First-principles data

| Crystal | Functional | Field gradient Vzz (Np) [×10²¹ V/m²] |
|---|---|---|
| cubic Laves phase NpOs2 | r2SCAN | 0.00 |